Computed values

1. Ca2PN3(010) surface in #64: DFT (r2SCAN) E_surf 0.9 J m⁻²
2. Ni4YSi(110) surface in #65: the study of adsorption in the RPA (on RPBE's orbitals and structures) RPA energy of atop CO relative to its most stable non-atop site -0.04 eV
3. Hg2CdSeS2 in I-4m2: r²SCAN+rVV10 bulk modulus 58 GPa
4. Zr2N2Se in #194: DFT (r2SCAN) modulus of elasticity in shear 76 GPa, Young's modulus E 197 GPa
5. RaF2 in #225: the study of doping limits (r²SCAN, against HSE06's band edges) E_CBM − E_pin for n-type doping -0.02 eV, p-type pinning energy relative to the VBM 0.33 eV
6. BaKAsO4 in #62: DFT (r2SCAN) enthalpy of formation -2.3 eV per atom
7. Mo2RuP in C2/m: DFT (r2SCAN) V/N 14 Å³/atom
8. Ag16Be8HfSi7Te32 in I-4: HSEsol V/N 27 Å³/atom
9. Ga31MoSb24As8 in #8: r²SCAN+rVV10 modulus of elasticity in shear 33 GPa, Young's modulus E 82 GPa
10. ScBiSe3 in #62: G₀W₀@r²SCAN (with r²SCAN's spin-orbit coupling added) calculated spin-orbit-corrected G0W0 minimum direct gap 1.54 eV, lowest direct bandgap relative to the fundamental bandgap (one-shot GW with spin-orbit interaction) 0.06 eV
11. Zn2Si2SbAs3 in C2: DFT (r2SCAN) crystal density 4.84 g/cm³, energy above the lowest-energy combination of other phases 32 meV atom⁻¹, crystal binding energy relative to isolated atoms 3.12 eV per atom
12. TeSe2 in #5: r²SCAN+rVV10 modulus of elasticity in shear 13 GPa, Young's modulus E 34 GPa